Compound; Functional; Remark; Result
ScAlCO (10-11) on top of ZnCN2 (110); r2SCAN+rVV10; -; "work per unit area to separate the interface into two free surfaces 1.56 J/m^2; shortest distance across the interface 2.00 Å; interface dipole (ID) -1.83 eV"
BeSe (110)/6H SiC (10-10) stack; r2SCAN+rVV10 with HSE06 band edges; -; "valence-band offset (BeSe minus SiC) -0.32 eV; conduction-band offset (BeSe minus SiC) 0.10 eV"
Cd(0001) on ZrN(110) (rock salt structure); r2SCAN+rVV10; -; "reversible work per unit area to separate the interface into two free surfaces 1.98 J/m^2; W_adh (upper limit 2 × metal surface energy) 0.92 J/m^2; wetting angle θ 0 °; equilibrium interfacial distance d0 2.49 Å"
Mg0.6Sc0.4O1.2/GaN; dielectric-dependent PBE0; a learned potential made the glass; calculated insulator band gap 5.869 eV
NbPd3 (112)/WS2 (0001) interface; r2SCAN+rVV10 with HSE06 band edges; this method failed a lab check: a barrier's change between two metals on one substrate; "n-type SBH 0.72 eV; p-type SBH 0.78 eV"
Pnma YF3(010) on F-43m YNiBi(110); r2SCAN+rVV10 with HSE06 band edges; -; "valence-band offset (YF3 minus YNiBi) -7.13 eV; conduction-band offset (YF3 minus YNiBi) 2.96 eV"
Tb2O2Te (103)/BeTe (110) stack; r2SCAN+rVV10 with HSE06 band edges; 4f levels left out; "valence-band offset (Tb2O2Te minus BeTe) -0.28 eV; conduction-band offset (Tb2O2Te minus BeTe) -0.90 eV"
Zr3O (0001) on top of cubic La (111); r2SCAN+rVV10; -; "work per unit area to separate the interface into two free surfaces 2.70 J/m^2; shortest distance across the interface 3.03 Å; Φ(Zr3O) − Φ(La) 0.99 eV"
monolayer GaTe on Zr(0001); r2SCAN+rVV10 with HSE06 band edges; "the sheet didn't stay whole; this method failed a lab check: a barrier's change between two contacts, against spectra"; "n-type SBH 1.021 eV; p-type SBH 1.102 eV"
Li2CN2 (100) on top of SrGeTeO6 (11-22); r2SCAN+rVV10; -; "work per unit area to separate the interface into two free surfaces 0.96 J/m^2; shortest distance across the interface 1.83 Å; interface dipole (ID) -0.04 eV"
P-3m1 Cs2PtC2(11-20) on I-42d SiO2(110); r2SCAN+rVV10 with HSE06 band edges; -; "valence-band offset (Cs2PtC2 minus SiO2) 5.65 eV; conduction-band offset (Cs2PtC2 minus SiO2) -0.66 eV"
Cu (111)/scheelite-type CaWO4 (001); r2SCAN+rVV10 with HSE06 band edges; -; n-type SBH 1.26 eV